DFT results

## an O vacancy near the interface of amorphous HfO2 on amorphous Al2O3, 0.1 Å into the amorphous Al2O3 from interface 1
DFT (r2SCAN) results
remark: one site in one model; shallow levels aren't counted; probably a metastable form; a lower structure may be missing
lowest-formation-energy charge state with the Fermi level at the valence band edge of amorphous HfO2: 2 e

## a regular Hf atom (as a self-trapping site) near the interface of amorphous HfO2 on amorphous SiO2, 1.7 Å into the amorphous HfO2 from interface 1, at a site bonded to 6 O
hybrid DFT (HSE06) results
remark: one site in one model; shallow levels aren't counted
lowest-formation-energy charge state with the Fermi level at the valence band edge of amorphous HfO2: 0.00 e
equilibrium charge state at E_F = E_C in a-HfO2: -2 e